First-principles data

compound & space group & system & method & remark & result & experiment \\
\hline
reidite (zirconium silicate) & I4$_1$/a & (001) face, 10.5 Å film & DFT-PBE & - & electron affinity χ 3.5 eV & - \\
KSbS$_2$(001) surface & C2/c & 8.9 Å film & DFT-PBEsol & - & surface energy 0.2 J m⁻² & - \\
WRuO$_4$ & Cmmm & - & RPBE & doubtful: it includes the strain energy of another functional's geometry & enthalpy of formation -1.3 eV atom⁻¹ & - \\
Sc$_2$CSe(11$\bar{2}$0) surface & R$\bar{3}$m & 7.0 Å film & DFT-PBEsol & doubtful: it includes the strain energy of another functional's geometry & surface energy 1.6 J m⁻² & - \\
Ir$_4$Pt$_2$NiPdSi$_8$ & Cm & - & DFT-PBEsol & - & mean atomic volume 14 Å³/atom & - \\
ordered GaP$_{0.5}$Sb$_{0.5}$(100) surface & Pmn2$_1$ & 8.3 Å film & SevenNet-l3i5 (machine-learned potential) & - & surface energy 0.4 J m⁻² & - \\
alpha-beryllium chloride & Ibam & Se substituting for Cl (SeCl), 25% Se & DFT (LDA) & - & cell spin magnetic moment 1 μB; highest spin moment of any atom 0.404 μB & - \\
NbC (niobium carbide) & P6$_3$/mmc & - & DFT-PBEsol & - & density of states within about 0.2 eV of the Fermi energy 0.464 states/eV per atom; average Fermi velocity 5.815 10⁵ m/s & - \\
rock-salt calcium oxide(001) surface & - & 19.4 Å film & PBEsol+D3(BJ) & - & calculated band gap E$_g$ 3.1 eV & bulk CaO (Fm-3m): band gap 7.03 eV \\
YSc$_2$In$_2$N$_5$ & Imm2 & - & DFT-PBE & - & energy relative to the composition-weighted average of Sc$_3$In$_2$N$_5$ and Y$_3$In$_2$N$_5$ in their Immm forms 17.08 meV atom⁻¹ & - \\
WGeSi & I4mm & Zn substituting for Ge, 1 in 9 & PET-OMat-S (machine-learned potential) & - & substitutional energy 0.4 eV & - \\
ordered Cd$_{0.5}$Zn$_{0.5}$S(11$\bar{2}$0) surface & P3m1 & 3.9 Å film & DFT-PBEsol & - & calculated band gap E$_g$ 2.7 eV & - \\
rock-salt hafnium carbide(001) surface & Fm$\bar{3}$m & 4.6 Å film & DFT-PBEsol & doubtful & work function 3.1 eV & HfC (Fm-3m): work function 3.4 eV \\
Na$_2$ReI$_4$Br$_2$ & - & sheet & DFT-PBE & - & electron affinity χ 5.1 eV & - \\
Bi$_2$AlRuO$_6$ & R$\bar{3}$ & - & DFT-PBEsol & - & calculated band gap E$_g$ 0.0 eV & - \\
tetragonal InTe & I4/mcm & (100) surface, 12.9 Å film & DFT-PBE & - & IP 4.9 eV & - \\
cubic dititanium carbide & - & neutral interstitial O ($\mathrm{O_{i}}$), 24-atom cell, C-rich & MACE-MPA-0 (machine-learned potential) & - & energy of formation -5.9 eV & - \\
Ge$_3$Bi$_2$Te$_6$ & Cm & B substituting for Ge (BGe) (site 2 of 3), 1 in 9 & DFT (LDA) & doubtful & density of states within about 0.4 eV of the Fermi energy 0.281 states/eV per atom & - \\
3R-WS2 & R3m & - & DFT-PBE & - & calculated band gap E$_g$ 1.0 eV & optical gap 2.07 eV (3R) \\
Na$_2$Se$_3$ (sodium triselenide) & Cmc2$_1$ & (110) face, 17.3 Å film & DFT-PBEsol & - & electron affinity χ 4.0 eV & - \\
LiSi$_2$N$_3$(110) surface & Cmc2$_1$ & 4.6 Å film & DFT (LDA) & - & ⟨d$_{NN}$⟩ 1.715 Å; slab thickness between the outermost nuclei 3.535 Å; min. internuclear distance 1.641 Å & - \\
ZnCd3Se4 & I-42m & sheet, 2 layers & PBE+D3(BJ) & - & average electron effective mass 0.23 m0 & - \\
Ba$_2$SrCaZr$_4$O$_{12}$ & I4/mmm & - & DFT (r2SCAN) & - & mean atomic volume 14 Å³/atom & - \\
TaNbO5 & P2/m & H substituting for O (site 2 of 6), 1 in 20 & DFT-PBEsol & - & substitutional energy 4.4 eV & - \\
ordered Hg$_{0.25}$Zn$_{0.75}$Se & Cm & - & mBJ & - & calculated band gap E$_g$ 1.3 eV & - \\
CdSnAs$_2$ (cadmium tin arsenide) & R$\bar{3}$m & In substituting for Sn (InSn), 1 in 7 & optB88-vdW & doubtful: it includes the strain energy of another functional's geometry & substitutional energy 0.0 eV & - \\
BiSbTe$_3$ & P1 & - & r²SCANh & - & calculated max. energy gap near E$_F$ 0.610 eV; calculated energy gap between occupied and unoccupied states 0.610 eV & - \\
SrCd2As2 & P-3m1 & Ba substituting for Sr, 1 in 6 & DFT (r2SCAN) & - & calculated max. energy gap near E$_F$ 0.655 eV; calculated energy gap between occupied and unoccupied states 0.655 eV & - \\
ordered Mg$_{0.25}$Cd$_{0.75}$O & P$\bar{4}$3m & - & DFT (r2SCAN) & - & calculated band gap E$_g$ 0.9 eV & - \\
ordered Ge$_{0.5}$Si$_{0.5}$O$_2$(001) surface & P2$_1$/c & 9.3 Å film & DFT-PBEsol & - & electron affinity χ 4.6 eV & - \\
CuPt-ordered Ga$_{0.5}$Al$_{0.5}$As(11$\bar{2}$0) surface & - & 10.2 Å film & DFT-PBE & - & surface energy 0.6 J m⁻² & - \\
ordered Ga$_{0.5}$Al$_{0.5}$Sb & R3m & - & MACE-MPA-0+D3(BJ) (machine-learned potential) & - & mean atomic volume 29 Å³/atom & - \\